{"compound": "orthorhombic intermetallic NiPdCu8In2", "space_group": "Immm", "method": "vdW-DF2", "cell volume per atom [Å³/atom]": 15.3}
{"compound": "AuAgCl6", "space_group": "P312", "method": "PBEsol", "cell volume per atom [Å³/atom]": 22.7}